Crystal  Case  Functional  Remark  E_th (thermochemical, 0 K) [eV]
HfF2(NH3)⁺ + F + 2e⁻ channel in electron ionization of gaseous HfF3(NH3)  -  B2GP-PLYP-D3(BJ)//ωB97X-D3(BJ)  not checked against measurements  12.65
gas-phase dissociative attachment (e + SbO(OH)2 → OH⁻ + SbO(OH))  -  r2SCAN-D4//ωB97X-D3(BJ)  not checked against measurements  0.29
PI2⁺ + O + 2e⁻ channel in electron ionization of gaseous POI2  -  r2SCAN-D4//ωB97X-D3(BJ)  not checked against measurements  13.17
gas-phase dissociative electron attachment e⁻ + Zn(MeCp) → Zn + MeCp⁻  -  CCSD(T)//ωB97X-D3(BJ)  not checked against measurements  -0.79
the gas-phase dissociative electron attachment e⁻ + Mg(NH2)(NEtMe) → Mg(NH2) + NEtMe⁻  -  PBE0-D3(BJ)//ωB97X-D3(BJ)  not checked against measurements  2.26
gas-phase dissociative electron attachment e⁻ + Nb(O)Me3 → Nb(O)Me2 + CH3⁻  -  B2GP-PLYP-D3(BJ)//ωB97X-D3(BJ)  not checked against measurements  3.14
fragmentation of an isolated Ru(CO)2(PH3) molecule into Ru(CO)(PH3)⁻ and CO upon electron attachment  -  CCSD(T)//ωB97X-D3(BJ)  not checked against measurements  0.84
the gas-phase dissociative ionization e⁻ + SiMeBr2 → SiBr2 + CH3⁺ + 2 e⁻  -  CCSD(T)//ωB97X-D3(BJ)  not checked against measurements  11.83
gas-phase ion-pair formation e⁻ + SnCp(OH) → Sn(OH)⁺ + Cp⁻ + e⁻  -  B2GP-PLYP-D3(BJ)//ωB97X-D3(BJ)  not checked against measurements  7.64
gas-phase dissociative electron attachment e⁻ + MoO(Me-amd) → Mo(Me-amd) + O⁻  Me-amd: N,N'-dimethylacetamidinato  ωB97M-V//ωB97X-D3(BJ)  not checked against measurements  5.60
gas-phase ion-pair formation e⁻ + WCl5(NHMe) → WCl4(NHMe)⁺ + Cl⁻ + e⁻  -  PBE0-D3(BJ)//ωB97X-D3(BJ)  not checked against measurements  6.64
gas-phase ion-pair formation e⁻ + WCl5(SMe) → WCl4(SMe)⁺ + Cl⁻ + e⁻  -  ωB97M-V//ωB97X-D3(BJ)  not checked against measurements  6.47
the gas-phase dissociative electron attachment e⁻ + B(allyl)Cl2 → BCl2 + allyl⁻  -  ωB97M-V//ωB97X-D3(BJ)  not checked against measurements  3.40
dissociative attachment process e + CH2FCN → H⁻ + CHFCN in the gas phase  parent molecule: fluoroacetonitrile  B2GP-PLYP-D3(BJ)//ωB97X-D3(BJ)  not checked against measurements  3.37
gas-phase dissociative ionization e⁻ + ZrCl2(NMe2) → ZrCl2⁺ + NMe2 + 2 e⁻  -  ωB97M-V//ωB97X-D3(BJ)  not checked against measurements  11.29
the gas-phase dissociative electron attachment e⁻ + TaOBr → TaBr⁻ + O  -  CCSD(T)//ωB97X-D3(BJ)  not checked against measurements; a ground state's spin is unsure  6.63
dissociative electron ionisation of isolated ScCl3(AsH3) (products: ScCl3, AsH3⁺, 2 e⁻)  -  ωB97M-V//ωB97X-D3(BJ)  not checked against measurements  10.48
gas-phase dissociative ionization e⁻ + AlH(NMe3) → AlH + NMe3⁺ + 2 e⁻  -  B2GP-PLYP-D3(BJ)//ωB97X-D3(BJ)  not checked against measurements  8.43
In(NH2)2⁺ + F + 2e⁻ channel in electron ionization of gaseous InF(NH2)2  -  ωB97M-V//ωB97X-D3(BJ)  not checked against measurements  11.55
electron-induced heterolytic cleavage WF2(OH) → WF(OH)⁺ + F⁻ in the gas phase  -  CCSD(T)//ωB97X-D3(BJ)  not checked against measurements; a ground state's spin is unsure  9.57
gas-phase ion-pair formation e⁻ + ZnHEt → ZnH⁻ + C2H5⁺ + e⁻  -  CCSD(T)//ωB97X-D3(BJ)  not checked against measurements  10.24
the gas-phase dissociative electron attachment e⁻ + Si(NEt2)(OMe)3 → Si(NEt2)(OMe)2 + OCH3⁻  -  PBE0-D3(BJ)//ωB97X-D3(BJ)  not checked against measurements  3.58
I atom elimination from RuOI2 upon gas-phase electron capture to leave the RuOI⁻ anion  -  r2SCAN-D4//ωB97X-D3(BJ)  not checked against measurements; a ground state's spin is unsure  0.10
dissociative attachment process e + PO2Br → O⁻ + POBr in the gas phase  -  ωB97M-V//ωB97X-D3(BJ)  not checked against measurements  3.35